## Ag<sub>2</sub>HgGeSe<sub>3</sub>Te (Cm, no. 8), copper substitutional on silver, 1 out of 8
HSE results
remark: doubtful: it includes the strain energy of another functional's geometry
substitution energy: -0.1 eV

## Sr2TiOsO6 (Fm-3m), neutral Sr vacancy, 40-atom cell
r²SCAN+D3(BJ) results
density of states N(E) averaged over approximately E<sub>F</sub> ± 0.4 eV: 0.481 states/eV per atom

## Co2AgAl (P3m1), (11-20) surface, 6.7 Å film
r²SCAN results
density of states N(E) averaged over approximately E<sub>F</sub> ± 0.2 eV: 0.513 states/eV per atom
spin polarization near the Fermi level: -45.26 %
maximum local spin moment: 2.143 μB

## Cs<sub>2</sub>InBr<sub>5</sub> (I4mm, no. 107)
r²SCAN results
incompressibility: 10 GPa

## KH (Fm-3m), neutral H vacancy, 32-atom cell, K-rich
SevenNet-0+D3(BJ) (machine-learned potential) results
energy of formation: -0.3 eV

## Mg3Cd3S2Se4 (P3m1), neutral Se interstitial, 36-atom cell, from the pure elements
LDA results
remark: doubtful: it includes the strain energy of another functional's geometry
energy of formation: 1.1 eV

## Pt<sub>3</sub>Al (Pm-3m, no. 221), manganese substitutional on platinum, 1 out of 24
r²SCAN results
density of states N(E) averaged over approximately E<sub>F</sub> ± 0.4 eV: 0.515 states/eV per atom
spin polarization near the Fermi level: 9.94 %
net spin magnetization integrated over the cell: 4.46 μB
maximum local spin moment: 3.999 μB

## La2Cu3GaGe4 (P-4m2), neutral Ga-on-Ge antisite (site 3 of 3), 30-atom cell
r²SCAN+D3(BJ) results
density of states N(E) averaged over approximately E<sub>F</sub> ± 0.4 eV: 0.263 states/eV per atom

## AcOBr (P4/nmm), (100) surface, 10.7 Å film
HSE results
calculated E<sub>gap</sub>: 4.7 eV

## (0001) Pt<sub>2</sub>Ga<sub>2</sub>Al surface (P-3m1, no. 164), film thickness 10.3 Å
r²SCAN results
surface energy per unit area: 1.2 J/m^2

## MgCd<sub>5</sub>Te<sub>6</sub> (P-4m2, no. 115), neutral cadmium vacancy (site 2 of 3), 24-atom cell, chemical potentials of the pure elements
LDA results
energy of formation: 2.5 eV

## ScVB<sub>4</sub> (P6/mmm, no. 191)
GGA-PBEsol results
mean atomic volume: 9 Å³ per atom

## Al<sub>3</sub>GaP<sub>2</sub>As<sub>2</sub> (P-1, no. 2)
r²SCAN results
formation enthalpy: -0.4 eV atom⁻¹

## Te2Se (P63mc), sheet, 1 layer
LDA results
CBM effective mass: 0.09 m0

## MnFe<sub>4</sub>Ge<sub>3</sub> (Im-3m, no. 229)
HSE results
remark: doubtful: it includes the strain energy of another functional's geometry
energy of mixing ΔE<sub>mix</sub> (reference states: Mn<sub>5</sub>Ge<sub>3</sub> and Fe<sub>5</sub>Ge<sub>3</sub>, both in space group Im-3m): 12.27 meV/atom

## (10-10) HfRhAs surface (P-62m, no. 189), film thickness 17.2 Å
r²SCAN+D3(BJ)-ATM results
density of states N(E) averaged over approximately E<sub>F</sub> ± 0.2 eV: 0.482 states/eV per atom